Computed values

vdW-DF predicts that an As_S center (next to 4 Cd) in ordered Cd0.8Zn0.2S (space group I-4, tetragonal) (1 in 15) has a net spin magnetization integrated over the cell of 0.999 Bohr magnetons and a largest local magnetic moment (spin contribution) of 0.437 Bohr magnetons.